First-principles data

formula  space group  system  theory  remark  result
Ir/BaZrO₃ (BO₂ termination, ε = −1%, Ca and Ge in the oxide surface region)  -  -  Ours   (PBE)  -  EOT of the interfacial dead layer -0.107 Å of SiO₂; W_sep 2.38 J/m^2
Ba₃Ga₂Ir₂  C2/m  -  DFT-r2SCAN  -  magnetic moment 0.00 μB per atom
InNaO₆Si₂ clinopyroxene  -  -  r2SCAN+rVV10  -  magnetic moment 0.00 μB per atom
HoNiC  P42/mmc  -  DFT-r2SCAN  -  average volume per atom 14.8 Å3/atom
CuGaO2, doped with 10^17 cm⁻³ Li, grown at 630 °C with anion share 0 and copper share 1  -  -  VASP (PBEsol)  an upper limit  log10 of the compensating charge density in cm⁻³ 12
Hg3In2Ga4S12  I-4  (100) surface  band alignment in G0W0 (on r2SCAN's bands)  -  G₀W₀ ionisation potential (IP) 7.60 eV; EA (G0W0, most stable surface) 4.88 eV
AgCl₂Rb  R3̄m  -  r2SCAN+rVV10  -  average volume per atom 40.0 Å3/atom
27 nm of Si with 3.6×10¹⁹ cm⁻³ As on 1×10¹⁸ cm⁻³ Al, after 320 s at 1000 °C  -  -  VASP (LDA)  -  drive-in distance 21.0 nm; Rsh 864 Ω/sq; junction abruptness 5.26 nm/decade; active surface doping concentration 3.09 10¹⁹ cm⁻³
D022-Ga₃Ti  -  (101) face  r2SCAN+rVV10  -  surface formation energy 1.63 J/m^2
ZnTe, doped with 10^18.82 cm⁻³ P, grown at 850 °C with anion share 0.55  -  -  HSE (33% exact exchange) with PBEsol spin-orbit shift  -  acceptor ionization energy 0.0447 eV
Si₄Ti₃WY₄  P4̄2m  spin-unpolarized  DFT-r2SCAN  -  average volume per atom 20.2 Å3/atom
ZrW2  Fd-3m  -  DFT-r2SCAN  -  enthalpy of formation -0.14 eV/atom
HfTi₂  P6/mmm  (213̄0) face  DFT-r2SCAN  -  E_vac − EF 3.99 eV
Pb2HfO6  P21/c  -  HSE06+D3  -  calculated minimum direct energy gap 1.43 eV; ρ_calc 9.95 g/cm3; decomposition energy (negative if stable) 23 meV atom⁻¹
GaGeHYb  P3m1  -  DFT-r2SCAN  -  magnetic moment 0.00 μB per atom
Ir₂Ni₃OsPt₂  P4/nmm  -  DFT-r2SCAN  the magnetic order is undecided  magnetic moment 0.41 μB per atom
beryllium-doped GaP containing 5 mol% AlP, with a dopant concentration of 10^19.3 cm⁻³, after growth in 10^−1 bar of hydrogen at 720 °C and anion share 0.9 followed by annealing at 550 °C  -  -  VASP (PBEsol)  -  base-10 logarithm of the hole concentration per cm³ 19.30; log₁₀ of the solubility C_sol in cm⁻³ 19.19; chemical potential excess over saturation 0.0422 eV
CuLi₃S₄Si  Pnma  P_{S}  the study of a defect (r2SCAN, against HSE06's band edges)  -  defect formation energy (DFE) with EF at the center of the band gap, under defect-favoring growth conditions 1.27 eV
InK₂NaO₃  Cmme  -  DFT-r2SCAN  -  magnetic moment 0.00 μB per atom
Al₄CaCo₂Si₃  P3̄m1  -  DFT-r2SCAN  -  enthalpy of formation -0.38 eV/atom
GaSb, doped with 10^18.5 cm⁻³ Si, grown at 400 °C with anion share 0.67  -  -  VASP (PBEsol with hybrid band edges)  -  base-10 logarithm of the hole concentration per cm³ 18.50; log10 of the compensating charge density in cm⁻³ 15.82; log₁₀ of the solubility C_sol in cm⁻³ 18.82; chemical potential excess over saturation -0.0880 eV
HO–Si–S–Si(O)(O)–OCH₃ surface dimer under +0.5% strain  -  -  VASP (PBE, initial state)  -  ΔEB(O 1s) -0.46 eV; ΔEB(Si 2p) of the right atom 1.89 eV
MgTe:Li ([Li] = 10^17.65 cm⁻³, growth temperature 680 °C, anion share 1)  -  -  VASP (PBEsol)  -  base-10 logarithm of the hole concentration per cm³ 16.75; log₁₀ of the solubility C_sol in cm⁻³ 20.91; chemical potential excess over saturation -0.538 eV
AcCsTe₂  R3̄m  -  r2SCAN+rVV10  -  average volume per atom 45.7 Å3/atom
80 nm of germanium doped to 2×10²⁰ cm⁻³ with phosphorus over a background gallium concentration of 5×10¹⁷ cm⁻³ following a 1300 s anneal at 650 °C  -  -  r2SCAN solubilities by mass action, with pair-diffusion equations  -  active surface doping concentration 3.53 10¹⁹ cm⁻³
B₃IrS₃  Cmc2₁  -  DFT-HSE06  -  calculated minimum direct energy gap 3.35 eV
HNb₂Se₄  P6̄m2  -  DFT-r2SCAN  -  maximum atomic magnetic moment μ_max 0.56 μB; magnetisation μ0M 0.08 T; absolute spin polarisation at the Fermi level 58 %; energy of the lowest non-ferromagnetic order relative to the ferromagnetic state 0.0 meV per magnetic atom
MgAs2O6  C2/c  -  DFT-r2SCAN  -  calculated electronic band gap 3.90 eV
BaCsI₃  Cmcm  -  DFT-HSE06  -  calculated electronic band gap 4.59 eV
B₂BaHRh₂  I4/mmm  -  DFT-r2SCAN  -  magnetic moment 0.00 μB per atom
Re₂Se₃Te  P1̄  Hᵢ  the study of a defect (r2SCAN+rVV10, against HSE06's band edges)  -  defect formation energy (DFE) with EF at the center of the band gap, under defect-favoring growth conditions 1.59 eV
macedonite (O₃PbTi)  -  -  G₀W₀@r2SCAN  -  calculated Eg^G₀W₀ 3.35 eV